DFT results

* face-centered cubic Pd, (111) face, 17.9 Å thick film: GGA-PBEsol surface energy γ 1.7 J/m²; vs observed: Pd (fcc, Fm-3m): mean surface energy = 2.1 J/m²
* TaNb3As2P2 (space group Cm), (010) face, 8.4 Å thick film: r²SCAN surface energy γ 2.6 J/m²